| crystal | space group | case | functional | remark | result |
|---|---|---|---|---|---|
| β-Ga2O3 | C2/m | F on O's site next to interstitial H, in its lowest form at each charge | HSE06 | the pair may not be bound; not checked against measurements | change in formation energy at a hydrostatic volume change of -1.5% (charge +2, Fermi level at the valence band top) 75 meV; change in formation energy at a hydrostatic volume change of +1.5% (charge +2, Fermi level at the valence band top) -78 meV; change in formation energy at -2% biaxial strain in the (001) plane (charge +2, Fermi level at the valence band top) 153 meV; change in formation energy at +2% biaxial strain in the (001) plane (charge +2, Fermi level at the valence band top) 49 meV; change in formation energy at -1% strain under uniaxial stress along [100] (charge +2, Fermi level at the valence band top) 0 meV; change in formation energy at +1% strain under uniaxial stress along [100] (charge +2, Fermi level at the valence band top) 4 meV |
| beta-SiC | - | silicon vacancy (V_Si), in its lowest form at each charge | HSE06 | not checked against measurements | change in formation energy at a hydrostatic volume change of -1.5% (charge -1, Fermi level at the valence band top) 48 meV; change in formation energy at a hydrostatic volume change of +1.5% (charge -1, Fermi level at the valence band top) -61 meV; change in formation energy at -2% biaxial strain in the (001) plane in the most favourable orientation (charge -1, Fermi level at the valence band top) -56 meV; change in formation energy at +2% biaxial strain in the (001) plane in the most favourable orientation (charge -1, Fermi level at the valence band top) -303 meV; change in formation energy at -1% strain under uniaxial stress along [110] in the most favourable orientation (charge -1, Fermi level at the valence band top) -53 meV; change in formation energy at +1% strain under uniaxial stress along [110] in the most favourable orientation (charge -1, Fermi level at the valence band top) -74 meV |
| CaF2 | Fm-3m | O on F's site, in its lowest form at each charge | HSE06 | a doubtful state; not checked against measurements | change in formation energy at a hydrostatic volume change of -1.5% (charge +1, Fermi level at the valence band top) 60 meV; change in formation energy at a hydrostatic volume change of +1.5% (charge +1, Fermi level at the valence band top) -61 meV; change in formation energy at -2% biaxial strain in the (001) plane in the most favourable orientation (charge +1, Fermi level at the valence band top) 109 meV; change in formation energy at +2% biaxial strain in the (001) plane in the most favourable orientation (charge +1, Fermi level at the valence band top) -111 meV; change in formation energy at -1% strain under uniaxial stress along [110] in the most favourable orientation (charge +1, Fermi level at the valence band top) 14 meV; change in formation energy at +1% strain under uniaxial stress along [110] in the most favourable orientation (charge +1, Fermi level at the valence band top) -34 meV |
| HfZrO₄ | Pc, no. 7 | nitrogen dopant on an oxygen site (N_O), an ordered alloy, in its lowest form at each charge | HSE06 | not checked against measurements | change in formation energy at a hydrostatic volume change of -1.5% (charge -1, Fermi level at the valence band top) 56 meV; change in formation energy at a hydrostatic volume change of +1.5% (charge -1, Fermi level at the valence band top) -48 meV; change in formation energy at -2% biaxial strain in the (001) plane (charge -1, Fermi level at the valence band top) 62 meV; change in formation energy at +2% biaxial strain in the (001) plane (charge -1, Fermi level at the valence band top) -37 meV; change in formation energy at -1% strain under uniaxial stress along [100] (charge -1, Fermi level at the valence band top) -18 meV; change in formation energy at +1% strain under uniaxial stress along [100] (charge -1, Fermi level at the valence band top) 19 meV |
| β-Si₃N₄ | P6₃/m, no. 176 | phosphorus dopant on a silicon site adjacent to an interstitial oxygen atom (P_Si–Oᵢ), in its lowest form at each charge | HSE06 | the supercell may bias an open shell's anisotropy; not checked against measurements | change in formation energy at a hydrostatic volume change of -1.5% (charge 0) 48 meV; change in formation energy at a hydrostatic volume change of +1.5% (charge 0) -56 meV; change in formation energy at +2% biaxial strain in the (001) plane (charge 0) -493 meV; change in formation energy at -1% strain under uniaxial stress along [100] in the most favourable orientation (charge 0) 41 meV; change in formation energy at +1% strain under uniaxial stress along [100] in the most favourable orientation (charge 0) -96 meV |
| Al | - | substitutional silver (Ag_Al) | PBEsol | this method missed its lab check | change in formation energy at a hydrostatic volume change of -1.5% 2 meV; change in formation energy at a hydrostatic volume change of +1.5% -1 meV; change in formation energy at -2% biaxial strain in the (111) plane 16 meV; change in formation energy at +2% biaxial strain in the (111) plane 6 meV; change in formation energy at -1% strain under uniaxial stress along [100] 6 meV; change in formation energy at +1% strain under uniaxial stress along [100] 5 meV |
| Si | - | substitutional tin adjacent to an interstitial nitrogen atom (Sn_Si–Nᵢ), in its lowest form at each charge | HSE06 | - | change in formation energy at a hydrostatic volume change of -1.5% (charge -1, Fermi level at the valence band top) 123 meV; change in formation energy at a hydrostatic volume change of +1.5% (charge -1, Fermi level at the valence band top) -122 meV; change in formation energy at -2% biaxial strain in the (001) plane in the most favourable orientation (charge -1, Fermi level at the valence band top) -289 meV; change in formation energy at -1% strain under uniaxial stress along [110] in the most favourable orientation (charge -1, Fermi level at the valence band top) -180 meV; change in formation energy at +1% strain under uniaxial stress along [110] in the most favourable orientation (charge -1, Fermi level at the valence band top) -161 meV |
| ZnO | - | fluorine dopant on an oxygen site adjacent to a lithium dopant on a zinc site (F_O–Li_Zn), in its lowest form at each charge | HSE06 | not checked against measurements | change in formation energy at a hydrostatic volume change of -1.5% (charge 0) 1 meV; change in formation energy at a hydrostatic volume change of +1.5% (charge 0) -10 meV; change in formation energy at -2% biaxial strain in the (001) plane (charge 0) 4 meV; change in formation energy at +2% biaxial strain in the (001) plane (charge 0) -48 meV; change in formation energy at -1% strain under uniaxial stress along [100] in the most favourable orientation (charge 0) -2 meV; change in formation energy at +1% strain under uniaxial stress along [100] in the most favourable orientation (charge 0) -7 meV |